Calculated properties

Within GGA-PBEsol, ordered Sc$_{0.8}$In$_{0.2}$N in R-3m is found to have a frequency of the lowest Γ-point optical mode (negative values denote imaginary frequencies) of 99.99 cm⁻¹, an orientationally averaged electronic relative permittivity ε$_r$,∞ of 10.47 and a direction-averaged n(0) of 3.235.